First-principles data

compound, symmetry, method, remark, DOS near E_F (about ±0.2 eV) [states/eV per atom], ⟨v_F⟩ [10⁵ m/s]
tetragonal CaLaIr, I4mm, LDA (VWN), doubtful, 0.677, 2.458